First-principles data

Formula, Space group, Theory, Index of refraction at 589 nm for light polarized perpendicular to the c-axis, RI at 589 nm (along c)
RbAgO, No. 139, r²SCAN shifted to the HSE06 gap, 2.04, 1.86